First-principles data

r2SCAN+rVV10 gives the band of the antisymmetric C-H stretch of CH3 bonded to C (2 modes per cell) at the reacting site before the step O-H* + O-Ru(EtCp)* → (O)2Ru* + EtCpH (earlier: Ru(EtCp)(dmpd) binds at O-H and loses dmpd as Hdmpd; dmpd = 2,4-dimethylpentadienyl) on amorphous SiO2 with 4.1 OH per nm² (1.5 nm² cell) (remark: such values missed their lab check in r2SCAN+rVV10; one small patch, and a learned potential made the glass) a harmonic wavenumber (intensity-weighted mean) of 3101 cm-1, an anharmonic wavenumber (Morse estimate) of 2974 cm-1 and a harmonic wavenumber with D in place of H of 2296 cm-1.